Crystal  Symmetry  System  Functional  Result
Pt3Pd3Y2Si  #1  -  DFT (PBEsol)  E_f -1.01 eV/atom
PdTl2Cl3Br  #38  tellurium atom occupying a bromine lattice site, 1 of 4 replaced  r²SCANh  theoretical width of the largest electronic gap close to E_F 0.841 eV; theoretical E_gap (HOMO-LUMO) 0.841 eV; total spin moment m_s of the cell 1 μB; maximum local spin moment 0.390 μB
In4La3Mg2  #12  neutral missing lanthanum atom (site 2 of 2), 36-atom supercell, elemental reference states  DFT (PBEsol)  defect formation enthalpy ΔH_f 2.30 eV
CuCo3TaTi  #160  neutral titanium antisite on the tantalum site, 24-atom supercell  optPBE-vdW  density of states within about 0.4 eV of the Fermi energy 1.372 states/eV per atom
TaYN2O  #26  (1 1 0) surface plane, t_film = 6.3 Å  optB86b-vdW  electron affinity (EA) 4.01 eV
CoPd3Ni3  R3m  (11-20) surface, 3.9 Å film  r2SCAN meta-GGA  E_surf 1.92 J m⁻²
Cu2Pd2Ba3  #12  (0 1 0) surface plane, t_film = 4.4 Å  HISS  theoretical E_gap 0.00 eV
Nb2TaHf4C7  #8  -  rev-vdW-DF2  density of states within about 0.4 eV of the Fermi energy 0.266 states/eV per atom; mixing enthalpy with respect to C2/m Hf4Nb3C7 and C2/m Hf4Ta3C7 -0.860 meV per atom
Sc6AlGaO2  Fmmm  -  HSE03  density of states within about 0.4 eV of the Fermi energy 0.438 states/eV per atom; modulus of rigidity (Hill average) 37.94 GPa; VRH-averaged elastic modulus E 100.8 GPa; maximum zone-centre vibrational frequency of the computational cell 524.2 cm-1; mixing enthalpy with respect to Pmmm Sc3GaO and Pmmm Sc3AlO 1.670 meV per atom; polycrystalline Poisson's ratio ν (Hill average) 0.328
Zn2MgSe2Te  #44  -  DFT (PBEsol)  theoretical E_gap 1.12 eV
CaZnIn  P31m  neutral Zn vacancy, 27-atom cell  r²SCAN+rVV10  density of states within about 0.4 eV of the Fermi energy 0.480 states/eV per atom
Sn2PbBaO6  #25  potassium atom occupying a barium lattice site, 1 of 4 replaced  r2SCAN meta-GGA  substitution energy E_sub 4.79 eV